Simulation summary

Calculations on the La_Hf-Ca_Hf complex in m-hafnium oxide with DFT-HSE06 (remark: the host may rearrange around Ca_Hf–La_Hf(0)) yield a net spin moment (charge 0) of 1 μB.